DFT results

GGA-PBE gives ScTaO4 (P-4m2) a calculated band-gap energy of 2.57 eV.

GGA-PBEsol gives MoW3O12 (Cm, No. 8) (+1.2% [100] uniaxial strain) a calculated band-gap energy of 1.19 eV.

When GaP0.5As0.5 (alloy, F-43m) is measured, the band gap is 2.05 eV. LDA gives Ga2PAs (P3m1, No. 156) a calculated band-gap energy of 0.94 eV.

GGA-PBEsol gives SnSi4Ge5 (I-4m2, No. 119) (under uniaxial strain of +1% in the [110] direction, other dimensions fixed) (remark: doubtful: the gap is so narrow that the bands may be crossed or inverted) a calculated band-gap energy of 0.11 eV.

revPBE+D3(BJ) predicts that GaIn3Se4 (Pm, No. 6) (-2.4% [100] uniaxial strain) has a calculated band-gap energy of 0.55 eV.

revPBE gives a sheet of ScSbSeTe2 a calculated band-gap energy of 0.87 eV.

r²SCAN predicts that TiZrSi4 (F222, No. 22) (+2% [001] uniaxial strain) has a calculated band-gap energy of 0.00 eV.

HSE gives Zr3Pb2CaO9 (P4mm, No. 99) (-1% (001) biaxial strain) a calculated band-gap energy of 3.69 eV.

SCAN predicts that In4GaAl2P7 (R3m) (at 2 GPa) has a calculated band-gap energy of 1.28 eV.

GGA-PBEsol gives Au2Na (Fd-3m) (-0.75% uniaxial strain along [110]) a calculated band-gap energy of 0.00 eV.

r²SCAN gives CdPbSeTe (Amm2, No. 38) (external pressure of 8 GPa) a calculated band-gap energy of 0.00 eV.

HSEsol gives Sb2Se2Te (R-3m, No. 166) (cell parameters taken from Ga2Se2Te) a calculated band-gap energy of 0.00 eV.